formula	system	method	remark	vertical transition level relative to the valence band maximum of Si<sub>0.25</sub>Ge<sub>0.75</sub>, q = +1 → 0 [eV]	reorganization energy in the final charge state, q = +1 → 0 [eV]	mass-weighted distortion ΔQ (+1/0) [amu^½ Å]
silicon vacancy near the interface of SiO<sub>2</sub> with the (001) surface of relaxed Si<sub>0.25</sub>Ge<sub>0.75</sub>	1.0 Å into the Si0.25Ge0.75 from interface 1, at a site bonded to 1 Ge + 1 O + 2 Si	HSE06	one site in one model; one charge is only metastable; a nearby site is lower; a lower state of another sort isn't counted; includes a wider rearrangement of the stack; its rebonding leaves an atom further out short of a bond; this method missed its lab check	0.08	0.45	5.4